With PBEsol, we obtain for orthorhombic AlIn3N6Sc2 (Amm2) (-1.5% uniaxial strain along [010]) an electron effective mass of 0.19 mₑ.
With GLLB-SC, we obtain for trigonal Cd3S5SeZn3 (P3m1) an electron effective mass of 0.17 mₑ.